Calculations on the (110) facet of orthorhombic Sn₄Pt in Ccce (5.6 Å thick) with GGA-PBEsol yield a surface energy of 0.66 J/m2.
When Co (Fm-3m) is measured, the mean surface energy is 1.95 J/m² (solid at melting point). With GGA-PBEsol, we obtain for the (001) facet of cubic Co in Fm-3m (3.5 Å thick) a surface energy of 2.91 J/m2.